When the surface reaction AlH* ⟶ Al* + H* on the Al/Ni-terminated NiAl(110) slab is calculated with harmonic transition-state theory on RPBE//rev-vdW-DF2, the log10 of the forward rate constant in s⁻¹ at 200 °C is 5.9, the log10 of the forward rate constant in s⁻¹ at 300 °C is 7.2, the log10 of the forward rate constant in s⁻¹ at 400 °C is 8.1 and the common logarithm of the rate constant of the back reaction in s⁻¹ per site, at 300 °C and unit coverages is 11.0.
When the surface reaction SiF2_ads → SiF_ads + F_ads on NiSi(111), Ni/Si termination is calculated with harmonic transition-state theory on rev-vdW-DF2 (remark: this method missed its lab check on barriers; the surface itself rearranges; no saddle, as the path falls straight to the products), the log10 of the forward rate constant in s⁻¹ at 200 °C is 8.3, the log10 of the forward rate constant in s⁻¹ at 300 °C is 8.9, the log10 of the forward rate constant in s⁻¹ at 400 °C is 9.4, the common logarithm of the rate constant of the back reaction in s⁻¹ per site, at 300 °C and unit coverages is 3.6 and the log10 of the reactive sticking coefficient at 300 °C is 0.0.